Simulation summary

compound	system	method	remark	result
bare GaAs(110)	C atom (in C2H6N; bonded to 3 H and N; one of 2 alike) of the adsorbed product of the step SiMe3(NMe2) → SiMe3* + NMe2*, coverage 0.74 per nm²	r²SCAN ΔSCF on r²SCAN+rVV10 geometries	its lab check passed, but had no case like this; the product may have lower forms	core-level C 1s binding energy (from the vacuum level of the adsorbate-free surface, calibrated to one measured line) 289.73 eV
single-silanol-terminated (101) surface of α-cristobalite SiO2 with a hydroxyl density of 4.9 nm⁻²	etch step (*NH)2(*O)SiF + H2O(g) → (*NH)2SiF(OH) + *OH (H2O breaking the Si-O back bond; NH in place of two of the site's O neighbours), 1.63 nm² surface cell	HSE06-D3(BJ)//r²SCAN+rVV10 with a ωB97M-V cluster correction	r2SCAN+rVV10 missed its lab check on barriers	activation barrier (from the adsorbed state) 2.05 eV; transition-state energy (relative to the separated reactants) 1.39 eV; reverse barrier 1.15 eV
Li–In pair (neutral atoms, isolated)	lowest electronic state found, relative to the separated-atom limit	scalar-relativistic r²SCAN	not checked against measurements	interaction energy (2.4 Å apart) -0.679 eV
amorphous mixed oxide of indium, gallium and zinc in the atomic proportions 2:3:1	In atom (bonded to 6 O; 3.90 Å from the defect) at interstitial H (charge -1; as H on metal; nearest metals In at 1.8 Å, In at 2.1 Å, Ga at 2.9 Å, In at 3.0 Å and Ga at 3.4 Å)	r²SCAN	not checked against measurements; a learned potential made the glass; usually not the lowest form at this charge; without the cell's charged background, about 0.2 eV higher per unit of positive charge; with the core hole its sign may differ	initial-state In 1s binding-energy shift (relative to its element's mean in the defect-free film) -1.10 eV; initial-state In 1s binding-energy shift (relative to the same atom without the defect) -0.63 eV
OH-terminated amorphous TiO2 (4.1 OH nm⁻²)	bis(ethylcyclopentadienyl)ruthenium adsorbed on a full inhibitor layer of (dimethylamino)trimethylsilane (bound by SiMe3(NMe2) + H* → SiC3H9* + C2H7N; 3.4 per nm²), 1.46 nm² supercell	transition-state theory on ωB97M-V//r²SCAN+rVV10	not checked against measurements; one patch of a glass that a learned potential made; with estimated vibrations	Arrhenius activation energy of molecular desorption (250 °C) 0.75 eV; log10 of the rate constant of molecular desorption in s⁻¹ (150 °C) 9.3; log10 of the rate constant of molecular desorption in s⁻¹ (250 °C) 11.0; log10 of the rate constant of molecular desorption in s⁻¹ (350 °C) 12.2
near-interface V_O for SiO2 on the polar c-plane faces of 4H-SiC	a-SiO2/4H-SiC(000-1) C-face, interface 2, 1.7 Å into the a-SiO2, site bonded to 2 Si	HSE	one site in one model; shallow levels aren't counted	stable charge with the Fermi level at the VBM of 4H-SiC 2 e; stable charge with the Fermi level at the CBM of 4H-SiC -1 e
gaseous CrCl	name: chromium monochloride	r²SCAN-D4//ωB97X-D3(BJ)	not checked against measurements	vertical ionization energy 8.55 eV; adiabatic ionization energy 8.47 eV; vertical electron affinity 1.10 eV
a-In-Ga-O (In:Ga = 1:5) containing an O_i defect	at a site where it rests at charge 0 as a peroxide ion, with O bonded to Ga at 1.96 Å, Ga at 1.98 Å, and O bonded to In at 2.06 Å, In at 2.26 Å, Fermi level at the conduction band minimum, against ½O2	HISS	a learned potential made the glass; not checked against measurements, and a related check on crystals missed; a single hole may be bound too weakly; one site in one model	formation energy (charge -1) -0.33 eV